DFT results

transition-state theory on rev-vdW-DF2//r2SCAN+rVV10 predicts that the reaction [C5H8O2]H* + RuO4 → [C5H8O2]ORuO2(OH)* at a full inhibitor layer of pivalic acid (bound by tBuCOOH + OH* → C5H9O2* + H2O; 0.7 per nm²) on methylated a-SiO2 slab modeling SiOCH, bearing 2.8 Si-CH3 groups and 1.4 OH groups per nm² (1.45 nm² supercell, gas pressure 10 Pa) (remark: not checked against measurements; one patch of a glass that a learned potential made; the slab may have a lower form; with estimated vibrations) has a log10 of the net rate per site in s⁻¹ at 150 °C, ignoring competing reactions of -8.9, a log10 of the net rate per site in s⁻¹ at 250 °C, ignoring competing reactions of -7.1 and a log10 of the net rate per site in s⁻¹ at 350 °C, ignoring competing reactions of -6.2.